Computed values

gas-phase dissociative electron attachment e⁻ + C5Me5 → C10H14 (SMILES C=C1C(C)=C(C)C(C)=C1C) + H⁻, parent molecule: pentamethylcyclopentadienyl radical; ωB97M-V//ωB97X-D3(BJ) (remark: not checked against measurements); thermodynamic threshold energy at 0 K 1.45 eV
a 3-atom Ru cluster on Rh(111), lowest flat-lying form; DFT (PBEsol) (remark: its magnetic state differs between methods); r_min(Ru-Ru) within the cluster 2.43 angstrom; shortest distance to a surface Rh atom 2.48 angstrom; Bader charge transfer from the cluster to the support (positive when the cluster loses electrons) 0.39 e; total Hirshfeld spin moment of the cluster 0.0 Bohr magnetons; cluster adhesion energy referenced to the unrelaxed gas-phase cluster in its supported shape (positive means bound) 9.74 eV
amorphous MoO3 surface bearing 4.1 OH groups per square nanometer, a model of the native oxide on Mo metal, reaction O-H* + HfCl4 → O-HfCl3* + HCl at a full inhibitor layer of butanethiol (bound by BuSH + OH* → C4H9S* + H2O; 4.1 per nm²), less one molecule per cell,, 1.46 nm² of surface per supercell; rev-vdW-DF2//r²SCAN+rVV10 (remark: not checked against measurements; from a constrained structure, not a true saddle; one patch of a glass that a learned potential made; the products lie above the transition state); E_TS relative to the separated reactants -0.59 eV; transition-state energy difference between the inhibited and uninhibited surfaces (inhibited − uninhibited, each at its best site) -0.10 eV
a-In–Ga–Zn–O with cation ratio In:Ga:Zn = 5:1:3, O atom (neighbours Ga at 1.79 Å (which has 3 O), Zn at 2.01 Å (4 O), In at 2.16 Å (6 O); 3.21 Å from the defect) at an O vacancy (charge +1; the missing O was bonded to 2 In, 1 Ga and 1 Zn; nearest metals Ga at 2.1 Å, In at 2.2 Å, In at 2.5 Å, Zn at 2.5 Å and In at 3.5 Å); LAK on r²SCAN geometries (remark: a learned potential made the glass; the structure isn't a minimum in HSE06; it may ionize in a larger cell; this form is never the stable one in HSE06); s-projected atomic spin population (PAW sphere) 0.003 electrons; p component of the local spin magnetization in the PAW sphere 0.040 electrons
pair of neutral S and Nb atoms in vacuum, lowest electronic state found, classical scattering, repulsive part of the potential, vs. center-of-mass energy; scalar-relativistic LDA (remark: not checked against measurements); elastic momentum-transfer cross section Q_m at 100 eV 3.81 Å²; elastic momentum-transfer cross section Q_m at 300 eV 2.35 Å²; elastic momentum-transfer cross section Q_m at 1000 eV 1.16 Å²; elastic momentum-transfer cross section Q_m at 3000 eV 0.560 Å²
a-Ta2O5 (4.7 OH/nm²), reaction Hf(OiPr)4 → Hf(OiPr)3* + OiPr* (Hf(OiPr)4 = tetraisopropoxohafnium), 1.27 nm² of surface per supercell; rev-vdW-DF2//r²SCAN+rVV10 (remark: r2SCAN+rVV10 missed its lab check on barriers; crowded by its periodic images; one patch of a glass that a learned potential made; the adsorbed molecule has a nearly broken bond; the saddle may be that of another motion; the slab has a lower form); activation energy from the adsorbed state 0.81 eV
dehydrated amorphous SiO2 with 1.4 free OH groups per nm² and strained, exposed Si atoms, reaction [C6H5N]H* + MoCl5 → [C6H5N]MoCl4* + HCl at a full inhibitor layer of aniline (bound by aniline → C6H6N* + H*; 1.4 per nm²), 1.45 nm² of surface per supercell; optB88-vdW//r²SCAN+rVV10 (remark: not checked against measurements; one patch of a glass that a learned potential made; the slab has a lower form); E_TS relative to the separated reactants 0.55 eV; activation energy from the adsorbed state 1.77 eV; reaction energy to the adsorbed products, relative to the separated reactants -0.52 eV; ΔE_r for non-interacting reactants going to non-interacting products -0.06 eV
silicon-I, F in an interstitial position complexed with B at a substitutional site, charge 0, C1 but nearly Cs symmetry, local vibrational mode: the 4th highest of 4, shared by the defect's B and F; r2SCAN meta-GGA; Δω_harm (¹¹B→¹⁰B at defect B) 3.2 cm^-1; harmonic frequency shift on substituting ³⁰Si for ²⁸Si at a neighboring site 1.74 Å from the defect F atom -2.0 cm^-1
gas-phase protolysis Rh(CH2CHCHCH2)Cp + N2H4 → Rh(CH2CHCHCH2)(NH2NH) + CpH; ωB97X-D3(BJ); length of the reacting Rh–C bond in the first reactant 2.20 angstrom; Mayer bond order of the reacting Rh-C bond in the first reactant 1.89; Hirshfeld charge q_Rh in reactant 1 0.34 e; reacting H-N bond distance in reactant 2 1.02 angstrom; Mayer bond order in reactant 2 of the H–N bond involved in the reaction 0.99
tungsten in No. 229, O bound to a monovacancy, oxygen with 5 W in its first coordination shell; PBEsol on rescaled r²SCAN geometries (remark: not checked against measurements); vacancy trapping energy of interstitial oxygen neglecting zero-point energy (positive when trapping is favorable) 3.17 eV; O–vacancy binding energy (relative to interstitial O, positive for attraction, with r2SCAN ZPE correction) 3.21 eV
m-phase ZrO2 (P21/c), Ge dopant at 3.12% of cation sites, non-charge-compensated O vacancies at 1.56% of O sites, zero stress, one Zr31GeO63 special quasirandom structure (SQS); r²SCAN+rVV10; average Born effective charge of Ge 2.75 e; average Born effective charge of Zr 5.30 e; average Born effective charge of O -2.65 e
Ru at the coincidence interface of Mo(110) with TiN(001), one solute atom per 0.84 nm², matched at 12:10 surface cells, rotated by 26.2°, TiN strained by -1.9% and -4.1%; r2SCAN meta-GGA (remark: this method missed its lab check; an idealized interface, with no sites tried inside the TiN; the fracture surfaces are metastable); ΔW_sep per solute atom (Rice-Wang), solute on the Mo fracture surface, negative for embrittlement -0.27 eV; change in the Griffith work of interfacial separation due to the solute (solute on the Mo fracture surface) -0.05 J/m^2
gas-phase dissociation ZnF(acac)⁺ → ZnF⁺ + acac, acac: acetylacetonato; ωB97M-V//ωB97X-D3(BJ) (remark: not checked against measurements); dissociation energy at 0 K 4.64 eV
Pca2₁ HfO2 with 6.25% Ti on the cation sites, (111) layer biaxially strained by 0%, one Hf30Ti2O64 quasirandom cell, no configurational averaging; r²SCAN+rVV10 (remark: not checked against measurements); lattice parameter a 5.224 angstrom; lattice constant b 4.996 angstrom; cell parameter c 5.027 angstrom
vacuum-separated ZrO2 (001) slab containing 12 cation planes and constructed from the non-centrosymmetric orthorhombic structure (space group Pca2_1), P ∥ c, F⁻(ads) on the P+ face and substitutional F_O on the P− face, 1 of each per 27 Å² cell; r²SCAN+rVV10 (remark: not checked against measurements); surface stress along the 5.06 Å cell edge (tensile positive) 2.30 N/m; transverse surface stress (90° to the 5.06 Å cell axis, tensile > 0) -0.11 N/m; magnitude of the shear component of the surface stress along the 5.06 Å axis 2.34 N/m
As substitution for Si at the (103)[010] symmetric tilt GB in C11b-type WSi2, ground-state solute position, one solute per 1.00 nm² of boundary; r2SCAN meta-GGA; distance between the arsenic solute and its closest tungsten neighbor 2.61 angstrom; distance between the arsenic solute and its closest silicon neighbor 2.69 angstrom; atoms-in-molecules (AIM) charge of the As solute atom -0.58 e; volume of the Voronoi polyhedron around the As solute 14.1 Å³
the bcc Mo(110) / Ti-terminated Mn5Si3-type Ti5Si3(10-10) junction, listed from the bottom up, matched at 11:2 surface cells, strained by up to 1.1%, each crystal's close-packed rows turned from the last one's by 8°; PBEsol + Landauer transport (remark: the same calculation in r2SCAN missed its lab check on sharp joins of pure metals; an idealized interface); AR 3.04 fΩ m²; mean electron reflection probability for incidence from the lower Mo 83.9 %; R̄ (incident from the upper Ti5Si3) 33.7 %; area-normalized Landauer conductance 0.1935 ×10¹⁵ S/m²
gaseous IrCl(CO)3, name: tricarbonylchloroiridium; ωB97M-V without VV10//ωB97X-D3(BJ) (remark: not checked against measurements); mean static electronic polarizability ⟨α⟩ 14.4 Å³
bare (100) face of TiN, reaction [CH3O]* + Hf(NMe2)4 → NMe2* + [CH3O]Hf(NMe2)3 (Hf(NMe2)4 = tetrakis(dimethylamido)hafnium) at a full inhibitor layer of trimethoxy(propyl)silane (bound by Si(nPr)(OMe)3 → SiC5H13O2* + CH3O*; 1.7 per nm²), less one molecule per cell,, 10 Pa gas pressure, 1.78 nm² cell; transition-state theory on optB88-vdW//r²SCAN+rVV10 (remark: not checked against measurements; in the adsorbed product the ligand only bridges to the surface; with estimated vibrations); Arrhenius desorption energy E_des of the gaseous product, T = 250 °C 1.24 eV; log10 k in s⁻¹ for the product desorption step at 250 °C 10.7
clean Ru(0001) surface, tricarbonyl(trimethylenemethane)ruthenium adsorbed on a full inhibitor layer of 1-hexyne (bound by BuCCH → C6H9* + ½ H2; 6.3 per nm²), 1.57 nm² of surface per supercell; optB88-vdW//r²SCAN+rVV10 (remark: not checked against measurements); molecular E_ads, negative for exothermic adsorption -0.50 eV
rearranged hydroxylated h-La2O3(0001) (OH-terminated) + 0.8 adsorbed HCl/nm², periodic surface cell, 1.20 nm² in area; r²SCAN+rVV10; mean Bader charge of added Cl bonded to 1 La -0.79 e; d_Cl-La (avg.), added Cl bound to 1 La 2.979 angstrom
amorphous Al2O3 with 7.2 OH per nm², reaction [C6H6N]* + MoOF4 → F* + [C6H6N]MoOF3 at a full inhibitor layer of aniline (bound by aniline + OH* → C6H6N* + H2O; 4.5 per nm²), less one molecule per cell,, 1.11 nm² cell; r²SCAN+rVV10 (remark: not checked against measurements; one patch of a glass that a learned potential made; the slab has a lower form); ΔE_r for non-interacting reactants going to non-interacting products -0.20 eV
a-InGaO (In:Ga = 1:5), O atom (neighbours Ga at 1.87 Å (which has 4 O), Ga at 1.87 Å (4 O), Ga at 1.92 Å (3 O); 3.24 Å from the defect) at an O vacancy (charge +1; the missing O was bonded to 3 Ga; nearest metals Ga at 1.7 Å, Ga at 2.7 Å, Ga at 2.7 Å, Ga at 3.2 Å and Ga at 3.3 Å); LAK on r²SCAN geometries (remark: not checked against measurements; a learned potential made the glass; this form is never the stable one in HSE06); isotropic hyperfine interaction constant of the ¹⁷O nucleus -67.4 MHz; principal value of A(¹⁷O) with the smallest magnitude -58.9 MHz; intermediate-magnitude principal component of the oxygen-17 hyperfine interaction -59.1 MHz; largest-magnitude principal value of the ¹⁷O hyperfine tensor -84.3 MHz
loss of one H atom from adsorbed PH3 to the surface, forming PH2* and H*, on Si-terminated Mo3Si(110); rev-vdW-DF2 (remark: this method missed its lab check); forward barrier E_a,fwd, referenced to the adsorbed reactant 0.42 eV; transition-state level on the energy profile, with the gas-phase reactant as zero -0.91 eV
amorphous In-Zn oxide (In:Zn = 1:5), Zn atom (bonded to 5 O; 3.92 Å from the defect) at an O vacancy holding one H (charge -1; as H on metal; the missing O was bonded to 1 In and 3 Zn; nearest metals Zn at 1.8 Å, Zn at 2.2 Å, In at 2.3 Å, Zn at 2.5 Å and Zn at 3.1 Å); r2SCAN meta-GGA (remark: such values missed their lab check; a learned potential made the glass; it may ionize in a larger cell; metals trap two of the electrons, and in HSE06 such forms are almost never as stable as charge +1); ⁶⁷Zn quadrupolar coupling constant C_Q 31.0 MHz; quadrupole asymmetry parameter η 0.36
adsorbed C6H6 layer on Mo–N-terminated β-phase Mo2N(001), slab area 1.08 × 10⁻¹⁴ cm² per cell; rev-vdW-DF2 (remark: not checked against measurements); E_ads per adsorbate at 0.9 nm⁻² (average, negative = bound) -2.55 eV; E_ads per adsorbate at 1.9 nm⁻² (average, negative = bound) -2.57 eV
wurtzite AlN with La on 8.33% of the cation sites, (0001) film at +3% biaxial strain, one quasi-random Al44La4N48 cell; r2SCAN meta-GGA (remark: the same calculation in r2SCAN+rVV10 missed its lab check); piezoelectric coupling coefficient k_t^2 13.4 %
t-HfO2 (110) slab in vacuum (P42/nmc, 6 cation layers), Miller indices referred to a 3.6 × 3.6 × 5.2 Å cell, 3 H2O adsorbed per 26 Å² surface cell on each side; r²SCAN+rVV10 (remark: not checked against measurements); E_form from bulk monoclinic P21/c and free molecular H2O at 0 K -45.6 meV per cation; ΔE_bulk of the parent phase relative to the m-phase (P21/c) 127.8 meV per cation
SiO2-covered 4H-SiC(11-20), O atom (bonded to 1 C at 1.47 Å and 1 Si at 1.65 Å with an angle of 117°; 0.6 Å into the amorphous SiO2 from the interface) in a stack; r²SCAN ΔSCF on HSE06 geometries (remark: atoms' shifts narrowly missed their lab check; one small model of the interface); ΔBE(O 1s) vs. the amorphous SiO2 interior mean -0.83 eV
gas-phase reaction ZrEt4 + H2O → ZrEt3(OH) + C2H6; transition-state theory on PBE0-D3(BJ) (remark: not checked against measurements; the reactants first form a complex; the barrier from the reactants' complex may be much higher); log10 of the rate per molecule in s⁻¹ at a co-reactant partial pressure of 100 Pa and 200 °C 3.6; log10 of the rate per molecule in s⁻¹ at a co-reactant partial pressure of 100 Pa and 300 °C 3.3; log10 of the rate per molecule in s⁻¹ at a co-reactant partial pressure of 100 Pa and 400 °C 3.0
the aqueous cleavage of the Si-O bond of Si(CH3)(OH)2-OH (a cluster model of a low-k organosilicate) by HF with H3O⁺, 3 further explicit waters, etchant at 1 mol/L, its parts already together, associative path; ωB97M-V/C-PCM//B3LYP-D4 (remark: this method missed its lab check; in ωB97M-V/SMD it lies below a neighboring minimum, so is no barrier from that side); ΔG of TS2 vs. separated reactants (Si–O cleavage, 25 °C) 16.9 kJ mol⁻¹
the gas-phase dissociation SnCl(OH)3 → Sn(OH)3 + Cl; ωB97M-V//ωB97X-D3(BJ) (remark: not checked against measurements); bond dissociation energy at 0 K 3.73 eV